{"compound": "InCrS₃", "space_group": "Cmc2₁, orthorhombic", "system": "freestanding sheet, 1-layer", "method": "r2SCAN", "remark": "doubtful: it includes the strain energy of another functional's geometry", "formation energy [eV/atom]": -0.84}